With RPBE, we obtain for the O interstitial at the (211) twin boundary of C11b-type WSi2 (Γ = 1/0.85 atoms/nm²) (remark: not checked against measurements) a segregation energy from an interstitial site in bulk WSi2 (negative if bound) (most stable site) of -1.94 eV.